Calculations on the Si-N hydrolysis step in acidic wet etching of SiCN (modeled by the Si(CH3)3-NHSiH3 cluster) with aqueous H3O⁺ (associative attack at 1 molar etchant, with 3 more water molecules included explicitly) with r2SCAN-D4/SMD//B3LYP-D4 (remark: this method missed its lab check; the change with temperature is unreliable; ωB97M-V's Si-N barriers are far below those from measured etch rates) yield a log10(k_Eyring/s⁻¹) per bond at 80 °C with 1 mol/L etchant of 5.4 and a log10(k_Eyring/s⁻¹) per bond at 160 °C with 1 mol/L etchant of 5.2.

Calculations on Si–O bond scission in aqueous Si(OH)F2-OSiH3, a molecular model of SiO2, by H2O with the aid of H2SO4 (associative reaction path, 1 M etchant as a preformed complex, 3 added explicit waters) with LC-ωPBE-D3(BJ)/SMD//B3LYP-D4 (remark: this method missed its lab check; the change with temperature is unreliable) yield a per-bond log10 TST rate (rate in s⁻¹) for 1 M preassociated etchant at T = 80 °C of 2.9 and a per-bond log10 TST rate (rate in s⁻¹) for 1 M preassociated etchant at T = 160 °C of 3.0.

Calculations on the aqueous oxidation of the Si-Si bond of SiH2-SiH2 in the ring SiH2(SiH2)4 (a cluster model of amorphous silicon) by HO2⁻ (with 3 extra water molecules treated explicitly, 1 mol L⁻¹ etchant, oxidation via a multistep mechanism) with LC-ωPBE-D3(BJ)/SMD//B3LYP-D4 (remark: this method missed its lab check; the change with temperature is unreliable) yield a log10(k_Eyring/s⁻¹) per bond at 80 °C with 1 mol/L etchant of -0.3.

With ωB97M-V/C-PCM//B3LYP-D4, we obtain for the aqueous cleavage of the Hf-O bond of HfF3-OSi(OH)3 (a cluster model of a silicate of Hf) by HCl (3 further explicit waters, etchant at 1 mol/L, its parts already together, a path on which the metal first binds the new group) (remark: this method missed its lab check; the change with temperature is unreliable; the metal has fewer neighbors than in many solids, so may react far more easily than its film; the metal may hold too few waters; ωB97M-V's barriers on metals are below measured ones; forms with a further bridge, which can be much lower, were left out) a per-bond log10 TST rate (rate in s⁻¹) for 1 M preassociated etchant at T = 80 °C of 8.0.

Calculations on the aqueous reaction in which the HO2⁻ anion oxidizes the germanium–silicon bond of the SiGe model cluster GeH2(SiH3)-SiH3 (1 further explicit water, etchant at 1 mol/L, multistep oxidation) with ωB97M-V/C-PCM//B3LYP-D4 (remark: this method missed its lab check; the change with temperature is unreliable; with so few waters the separated reactants lie too high, so the etchant seems too reactive; ωB97M-V's barriers for Ge and SiGe are far above those from measured etch rates) yield a log10(k_Eyring/s⁻¹) per bond at 80 °C with 1 mol/L etchant of 6.8.

With ωB97M-V/C-PCM//B3LYP-D4, we obtain for H2F3⁻-induced splitting of Si(GeH3)(OH)2-GeH3 (SiGe model cluster) at its Si–Ge bond under aqueous conditions (associative attack at 1 molar etchant, with 3 more water molecules included explicitly) (remark: this method missed its lab check; the change with temperature is unreliable; ωB97M-V's barriers for Ge and SiGe are far above those from measured etch rates) a log10(k_Eyring/s⁻¹) per bond at 80 °C with 1 mol/L etchant of 4.3.

With PBE0-D3(BJ)/SMD//B3LYP-D4, we obtain for the breaking of the Si-N bond of the SiN_x model cluster Si(NHSiH3)2(OH)-NHSiH3 by the HF/H3O⁺ pair in water (associative reaction path, 1 M etchant as a preformed complex, 3 added explicit waters) (remark: this method missed its lab check; the change with temperature is unreliable; ωB97M-V's Si-N barriers are far below those from measured etch rates) a per-bond log10 TST rate (rate in s⁻¹) for 1 M preassociated etchant at T = 80 °C of 5.9.

With r2SCAN-D4/SMD//B3LYP-D4, we obtain for HF2⁻-induced splitting of SiH2(OH)-Ge(GeH3)3 (SiGe model cluster) at its Si–Ge bond under aqueous conditions (associative attack at 1 molar etchant, with 3 more water molecules included explicitly) (remark: this method missed its lab check; the change with temperature is unreliable; ωB97M-V's barriers for Ge and SiGe are far above those from measured etch rates) a log10(k_Eyring/s⁻¹) per bond at 80 °C with 1 mol/L etchant of 4.4.

With PBE0-D3(BJ)/SMD//B3LYP-D4, we obtain for the aqueous cleavage of the Si-N bond of Si(OH)3-NHSi(OH)3 (a cluster model of silicon nitride) by acid hydrolysis with H3O⁺ (3 further explicit waters, etchant at 1 mol/L, associative path) (remark: this method missed its lab check; the change with temperature is unreliable; ωB97M-V's Si-N barriers are far below those from measured etch rates) a log10(k_Eyring/s⁻¹) per bond at 80 °C with 1 mol/L etchant of 5.0 and a log10(k_Eyring/s⁻¹) per bond at 160 °C with 1 mol/L etchant of 4.6.

Calculations on the W-O hydrolysis step in acidic wet etching of WO3 (modeled by the WO2(OH)-OWO2OH cluster) with aqueous H3O⁺ (reactants plus 3 explicit H2O, etchant conc. 1 M, hydrolysis route) with ωB97M-V/C-PCM//B3LYP-D4 (remark: this method missed its lab check; the change with temperature is unreliable; probably too high, as the hydronium must stay beside the bond; the metal has fewer neighbors than in many solids, so may react far more easily than its film; the metal may hold too few waters; ωB97M-V's barriers on metals are below measured ones; forms with a further bridge, which can be much lower, were left out) yield a log10(k_Eyring/s⁻¹) per bond at 80 °C with 1 mol/L etchant of 2.5 and a log10(k_Eyring/s⁻¹) per bond at 160 °C with 1 mol/L etchant of 2.4.

With r2SCAN-D4/SMD//B3LYP-D4, we obtain for the oxidative attack of CH3C(O)OOH on the Ge–H bond of the SiGe model cluster Ge(GeH3)2(SiH3)-H in aqueous solution (+3 explicit H2O, 1 M etchant, 1-step oxidation) (remark: this method missed its lab check; the change with temperature is unreliable; B3LYP-D4 and ωB97M-V disagree, so the saddle may be misplaced; ωB97M-V's barriers for Ge and SiGe are far above those from measured etch rates) a log10(k_Eyring/s⁻¹) per bond at 80 °C with 1 mol/L etchant of 2.4.

Calculations on Si–O bond cleavage in Si(OH)3-OSiH3 (a cluster model of SiO2) by HCl in aqueous solution (associative reaction path, 1 M etchant as a preformed complex, 3 added explicit waters) with PBE0-D3(BJ)/SMD//B3LYP-D4 (remark: this method missed its lab check; the change with temperature is unreliable) yield a per-bond log10 TST rate (rate in s⁻¹) for 1 M preassociated etchant at T = 80 °C of -2.4.